DFT results

Task: estimate the r2SCAN+rVV10 result for a (101)-oriented surface of AsCl5Cs2 [I4mm].
Answer: surface formation energy 0.1 J/m^2

Q: What does r2SCAN+rVV10 give for BiInNi2O6 [R3]?
A: The net magnetic moment μ is 0.0 μ_B/atom.

Q: What does r2SCAN+rVV10 give for Ca4TiN4 [P-1]?
A: The net magnetic moment μ is 0.0 μ_B/atom.

Task: estimate the HSE06 result for CdInAsS [R3m].
Answer: theoretical minimum direct band gap 0.87 eV and theoretical band gap including spin-orbit coupling 0.74 eV